Calculated properties

compound & symmetry & method & remark & result \\
\hline
tetragonal Cu2 Ga1 Se4 V1 & I-4 & PET-OMat-S (machine-learned potential) & - & shear modulus (Hill average) 19.16 GPa; Young's modulus (Hill average) 52.09 GPa; elastic constant C11 76.25 GPa; elastic constant C12 53.27 GPa; elastic constant C13 54.21 GPa; elastic constant C33 80.07 GPa \\
In2GaSbAs2 & Imm2 & PBEsol & doubtful & shear modulus (Hill average) 27.37 GPa; Young's modulus (Hill average) 70.33 GPa; Poisson's ratio (Hill average) 0.285; Vickers hardness (empirical estimate) 4.134 GPa; longitudinal speed of sound in a polycrystal 4.034 km/s; transverse speed of sound in a polycrystal 2.213 km/s \\